DFT results

Within GGA-PBEsol, PtNi2PdFe (P1) is found to have a DOS within ~0.4 eV of EF of 0.995 states/eV per atom, a spin polarisation in the vicinity of the Fermi level of -43.01 %, a maximum local spin moment of 2.931 μ_B and a ΔE_mix vs. P-1 FePdNi3 and P-1 FePdPt3 of -22.16 meV atom⁻¹.
MoTa4S3Se7 (Cm) was studied in LDA, where its DOS within ~0.4 eV of EF equals 0.560 states/eV per atom.
A neutral cobalt-site vacancy (site 1 of 3) in Ni6PdCo5 (Cmmm) (36-atom cell) was studied in HSE06, where its DOS within ~0.4 eV of EF equals 0.292 states/eV per atom, its spin polarisation in the vicinity of the Fermi level equals -31.81 %, its net magnetic moment of the simulation cell (spin only) equals 43.36 μ_B and its maximum local spin moment equals 2.290 μ_B.
Within r2SCAN+SOC, a hafnium-for-vanadium substitution in WV6Si (Pm-3) (1 in 24) is found to have a DOS within ~0.4 eV of EF of 0.912 states/eV per atom.
A tantalum-for-hafnium substitution in Rh3RuHf4 (I4/mmm) (1 in 16) was studied in GGA-PBEsol, where its DOS within ~0.4 eV of EF equals 0.813 states/eV per atom.
Within OFR2, SnRuMg2 (P63/mmc) (remark: doubtful: the average over energy may be far from the value at the Fermi level itself, and can even change the other way) is found to have a DOS within ~0.4 eV of EF of 0.605 states/eV per atom.
In4AuIrSr2 (Amm2) was studied in optB88-vdW, where its DOS within ~0.4 eV of EF equals 0.483 states/eV per atom.
Within r²SCAN, a strontium-for-lanthanum substitution (6-fold site) in AlPt9La3B2 (P-3m1) (1 in 6) is found to have a DOS within ~0.4 eV of EF of 0.223 states/eV per atom.
A gallium-for-silicon substitution (site 5 of 5) in NiCo2HfSi5 (P3m1) (1 in 20) was studied in r²SCAN, where its DOS within ~0.4 eV of EF equals 0.376 states/eV per atom.
Within HSE06, AuCa5Si2 (Fmmm) (remark: doubtful: the average over energy may be far from the value at the Fermi level itself, and can even change the other way) is found to have a DOS within ~0.4 eV of EF of 0.428 states/eV per atom.
N substituting for O (3-fold site) in MgRh2BiO6 (R3) (1 in 24) was studied in r²SCAN, where its DOS within ~0.4 eV of EF equals 0.250 states/eV per atom.
Within optPBE-vdW, a gallium-for-silicon substitution in AlCo2Si (Fm-3m) (1 in 8) is found to have a DOS within ~0.4 eV of EF of 0.482 states/eV per atom, a spin polarisation in the vicinity of the Fermi level of 22.36 %, a net magnetic moment of the simulation cell (spin only) of 8.256 μ_B and a maximum local spin moment of 0.555 μ_B.
Within HISS, a neutral Sr vacancy (9-fold site) in BaSr3Pd (I4mm) (25-atom cell) is found to have a DOS within ~0.4 eV of EF of 0.704 states/eV per atom.
A magnesium-for-zinc substitution in Zn2Ni6N (P4/mmm) (1 in 8) was studied in r²SCAN, where its DOS within ~0.4 eV of EF equals 0.715 states/eV per atom.
A phosphorus-for-carbon substitution (site 1 of 7) in NbTa3Hf3C7 (I4mm) (7.14% P) was studied in GGA-PBEsol, where its DOS within ~0.4 eV of EF equals 0.281 states/eV per atom.
Pd3Cu5 (Cmmm) was studied in LDA, where its DOS within ~0.4 eV of EF equals 0.560 states/eV per atom.
A vanadium-for-tantalum substitution in TaZrS2Te2 (P3m1) (1 in 4) was studied in rVV10, where its DOS within ~0.4 eV of EF equals 0.464 states/eV per atom, its spin polarisation in the vicinity of the Fermi level equals 10.11 %, its net magnetic moment of the simulation cell (spin only) equals 2.805 μ_B and its maximum local spin moment equals 1.891 μ_B.
Within WC, neutral antisite magnesium on the indium sublattice in InMg2SrGe (I4mm) (25-atom cell) is found to have a DOS within ~0.4 eV of EF of 0.273 states/eV per atom.
Within LDA, Ti3S2SeTe3 (R3) is found to have a DOS within ~0.4 eV of EF of 0.539 states/eV per atom.
Within r2SCAN+SOC, Ta5Cu (P-1) is found to have a DOS within ~0.4 eV of EF of 0.844 states/eV per atom.
Within BLYP, the neutral chromium self-interstitial in CrTiC (R3m) (36-atom cell) is found to have a DOS within ~0.4 eV of EF of 0.825 states/eV per atom.
CaRhN (P42/mmc) was studied in HSE06, where its DOS within ~0.4 eV of EF equals 0.252 states/eV per atom.
AgCu4NiIr (Cm) was studied in GGA-PBEsol, where its DOS within ~0.4 eV of EF equals 0.708 states/eV per atom and its ΔE_mix vs. Cm IrNiCu5 and Cm IrNiAg5 equals 46.91 meV atom⁻¹.
A neutral O vacancy in Zr6N2O (Pnnm) (36-atom cell) was studied in GGA-PBEsol, where its DOS within ~0.4 eV of EF equals 0.713 states/eV per atom.